Computed values

r²SCAN run on Cd2Se3Sn2Te (space group C2/m) finished: density = 6.504 g/cm^3, mean nearest-neighbour distance = 2.876 angstrom, cell length a = 13.89 angstrom, length of lattice vector b = 4.243 angstrom, unit cell dimension c = 7.285 angstrom, ∠(a, c) of the conventional cell = 100.6 deg
PBEsol run on F8NiSn2Sr (space group P2/m) finished: density = 4.467 g/cm^3, mean nearest-neighbour distance = 2.165 angstrom, cell length a = 5.312 angstrom, length of lattice vector b = 7.057 angstrom, unit cell dimension c = 5.315 angstrom, ∠(a, c) of the conventional cell = 91.43 deg
HSE06 run on GaMgSScSe2Te (space group P1) finished: density = 3.805 g/cm^3, mean nearest-neighbour distance = 2.432 angstrom, cell length a = 5.670 angstrom, length of lattice vector b = 5.920 angstrom, unit cell dimension c = 7.139 angstrom, mean distance d_avg of the 4 nearest atoms from the Sc site = 2.601 angstrom
r²SCAN run on SnO2 (tin(IV) oxide) (space group Pnma) finished: density = 7.144 g/cm^3, mean nearest-neighbour distance = 2.098 angstrom, cell length a = 7.807 angstrom, length of lattice vector b = 3.338 angstrom, unit cell dimension c = 5.376 angstrom, mean distance d_avg of the 7 nearest atoms from the Sn site = 2.146 angstrom [experimental value: SnO2 (cassiterite, P42/mnm): density 7 g/cm³ (synthetic)]
PBEsol run on Ag2InBiI6 (space group R3) finished: density = 5.532 g/cm^3, mean nearest-neighbour distance = 2.915 angstrom, cell length a = 7.673 angstrom, unit cell dimension c = 22.98 angstrom, mean distance d_avg of the 6 nearest atoms from the Ag site = 3.235 angstrom
r²SCAN run on Al3CoCu2 (space group P4/mmm) finished: density = 5.962 g/cm^3, mean nearest-neighbour distance = 2.507 angstrom, cell length a = 2.900 angstrom, unit cell dimension c = 8.840 angstrom, mean distance d_avg of the 14 nearest atoms from the Co site = 2.645 angstrom
r²SCAN run on Br7KMn2 (space group Cmmm) (remark: not the ground state) finished: density = 3.683 g/cm^3, mean nearest-neighbour distance = 2.565 angstrom, cell length a = 8.190 angstrom, length of lattice vector b = 18.58 angstrom, unit cell dimension c = 4.197 angstrom, average distance from the Br site to its first coordination shell = 2.475 angstrom
PBEsol run on AsCuLaPSn (space group Cm) finished: density = 6.256 g/cm^3, mean nearest-neighbour distance = 2.572 angstrom, cell length a = 7.620 angstrom, length of lattice vector b = 13.92 angstrom, unit cell dimension c = 6.411 angstrom, ∠(a, c) of the conventional cell = 90.58 deg
PBEsol run on CrZn3 (space group I4/mmm), antiferromagnetic order between adjacent (100) planes finished: density = 7.574 g/cm^3, mean nearest-neighbour distance = 2.624 angstrom
r²SCAN run on AlCo2NbRu4 (space group Pmm2) finished: density = 10.06 g/cm^3, mean nearest-neighbour distance = 2.618 angstrom, cell length a = 3.734 angstrom, length of lattice vector b = 3.755 angstrom, unit cell dimension c = 7.559 angstrom, mean distance d_avg of the 12 nearest atoms from the Al site = 2.662 angstrom
PBEsol run on MgSe4Zn3 (space group P3m1) finished: density = 4.777 g/cm^3, mean nearest-neighbour distance = 2.454 angstrom, cell length a = 4.030 angstrom, unit cell dimension c = 13.26 angstrom, mean distance d_avg of the 4 nearest atoms from the Se site = 2.474 angstrom
r²SCAN+rVV10 run on Se4WZr (space group P2/m) finished: density = 7.245 g/cm^3, mean nearest-neighbour distance = 2.586 angstrom, cell length a = 6.143 angstrom, length of lattice vector b = 3.541 angstrom, unit cell dimension c = 6.226 angstrom, ∠(a, c) of the conventional cell = 90.10 deg
r²SCAN+D3(BJ) run on SSe5Sn2V (space group P3m1) finished: density = 5.525 g/cm^3, mean nearest-neighbour distance = 2.615 angstrom, cell length a = 3.719 angstrom, unit cell dimension c = 17.95 angstrom, mean distance d_avg of the 6 nearest atoms from the Sn site = 2.684 angstrom
PBEsol run on Re4V9 (space group R-3m) finished: density = 11.53 g/cm^3, mean nearest-neighbour distance = 2.458 angstrom, cell length a = 4.803 angstrom, unit cell dimension c = 26.03 angstrom, average distance from the Re site to its first coordination shell = 2.843 angstrom
r²SCAN run on AgAl6CoCu2 (space group P3m1) finished: density = 5.081 g/cm^3, mean nearest-neighbour distance = 2.423 angstrom, cell length a = 4.141 angstrom, unit cell dimension c = 10.03 angstrom, mean distance d_avg of the 11 nearest atoms from the Ag site = 2.701 angstrom
r²SCAN run on Cu2GeHgTe4 (space group Aem2) finished: density = 6.528 g/cm^3, mean nearest-neighbour distance = 2.589 angstrom, cell length a = 8.663 angstrom, length of lattice vector b = 8.787 angstrom, unit cell dimension c = 12.17 angstrom [experimental value: Cu2GeHgTe4 (stannite, I-42m): density 6.783 g/cm³ (300 K, X-ray)]
r²SCAN+D3(BJ) run on CdO (cadmium monoxide) (space group Fm-3m) finished: density = 8.181 g/cm^3, mean nearest-neighbour distance = 2.353 angstrom, cell length a = 4.706 angstrom, mean distance d_avg of the 4 nearest atoms from the Cd site = 2.353 angstrom [experimental value: density 8150 kg/m³ (cubic, 298 K), a = 4.689 Å (cubic, 300 K)]
r²SCAN run on melilite-type Ge2MnOS6Sr2, antiferromagnetic order between adjacent (100) planes finished: density = 3.426 g/cm^3, mean nearest-neighbour distance = 2.230 angstrom [experimental value: Ge2MnOS6Sr2 (tetragonal, P-421m): density 3.45 g/cm³ (calculated from lattice parameters, X-ray)]
PBEsol run on Cd6Co (space group R-3) finished: density = 9.424 g/cm^3, mean nearest-neighbour distance = 2.809 angstrom, cell length a = 7.848 angstrom, unit cell dimension c = 7.268 angstrom, mean distance d_avg of the 12 nearest atoms from the Co site = 2.924 angstrom
PBEsol run on As2CaO8Ti (space group P-3) finished: density = 3.755 g/cm^3, mean nearest-neighbour distance = 1.783 angstrom, cell length a = 5.376 angstrom, unit cell dimension c = 6.463 angstrom, mean distance d_avg of the 12 nearest atoms from the Ca site = 2.808 angstrom
r²SCAN run on Al3As3Bi2In2 (space group Imm2) finished: density = 5.561 g/cm^3, mean nearest-neighbour distance = 2.598 angstrom, cell length a = 4.305 angstrom, length of lattice vector b = 4.306 angstrom, unit cell dimension c = 30.71 angstrom, mean distance d_avg of the 4 nearest atoms from the Bi site = 2.773 angstrom
r²SCAN run on MgAgZn2Se4 (space group P1) finished: density = 4.917 g/cm^3, mean nearest-neighbour distance = 2.473 angstrom, cell length a = 7.065 angstrom, length of lattice vector b = 7.211 angstrom, unit cell dimension c = 8.171 angstrom
HSE06 run on SrGe3Te4 (space group Pm) finished: density = 5.631 g/cm^3, mean nearest-neighbour distance = 2.811 angstrom, cell length a = 4.435 angstrom, length of lattice vector b = 4.292 angstrom, unit cell dimension c = 12.76 angstrom, ∠(a, c) of the conventional cell = 97.72 deg
r²SCAN run on C2TaTi3Zn2 (space group P3m1) finished: density = 7.192 g/cm^3, mean nearest-neighbour distance = 2.296 angstrom, cell length a = 3.066 angstrom, unit cell dimension c = 13.60 angstrom, mean distance d_avg of the 12 nearest atoms from the Zn site = 2.958 angstrom
HSE06 run on CKNO (space group R3m) finished: density = 1.650 g/cm^3, mean nearest-neighbour distance = 1.598 angstrom, cell length a = 4.206 angstrom, unit cell dimension c = 15.98 angstrom, mean distance d_avg of the 6 nearest atoms from the K site = 2.837 angstrom
r²SCAN run on Hf4Ir4Mo3WZr4 (space group P-43m), (001) biaxial strain, ε = -1.5% finished: density = 13.87 g/cm^3, mean nearest-neighbour distance = 2.823 angstrom, minimum first-shell distance around Mo = 2.823 angstrom, maximum distance from Mo to its first-shell neighbors = 2.825 angstrom, strain perpendicular to the (001) plane = 1.131 %
PBEsol run on C2Si5 (space group R3m) finished: density = 2.932 g/cm^3, mean nearest-neighbour distance = 2.025 angstrom, cell length a = 3.087 angstrom, unit cell dimension c = 67.70 angstrom, mean distance d_avg of the 4 nearest atoms from the C site = 1.858 angstrom
PBEsol run on LiNOSn (space group Pmmn) finished: density = 6.053 g/cm^3, mean nearest-neighbour distance = 2.149 angstrom, cell length a = 3.149 angstrom, length of lattice vector b = 4.303 angstrom, unit cell dimension c = 6.303 angstrom, mean distance d_avg of the 6 nearest atoms from the Sn site = 2.165 angstrom
HSE06 run on Hg3Zn2CdS3Se3 (space group Cm) finished: density = 6.402 g/cm^3, mean nearest-neighbour distance = 2.480 angstrom, cell length a = 15.45 angstrom, length of lattice vector b = 4.138 angstrom, unit cell dimension c = 9.908 angstrom, ∠(a, c) of the conventional cell = 105.3 deg
PBEsol run on Cu4FeRu (space group Pmmm) finished: density = 9.637 g/cm^3, mean nearest-neighbour distance = 2.480 angstrom, cell length a = 2.480 angstrom, length of lattice vector b = 3.670 angstrom, unit cell dimension c = 7.784 angstrom, mean distance d_avg of the 12 nearest atoms from the Cu site = 2.556 angstrom
r²SCAN+rVV10 run on CdMnS2 (space group P-4m2) (remark: not the ground state) finished: density = 4.625 g/cm^3, mean nearest-neighbour distance = 2.547 angstrom, cell length a = 4.496 angstrom, unit cell dimension c = 4.110 angstrom, mean distance d_avg of the 4 nearest atoms from the Cd site = 2.547 angstrom
r²SCAN run on RuTaO4 (space group P2/c) finished: density = 8.593 g/cm^3, mean nearest-neighbour distance = 1.959 angstrom, cell length a = 4.634 angstrom, length of lattice vector b = 5.727 angstrom, ∠(a, c) of the conventional cell = 91.23 deg, mean distance d_avg of the 6 nearest atoms from the Ru site = 2.051 angstrom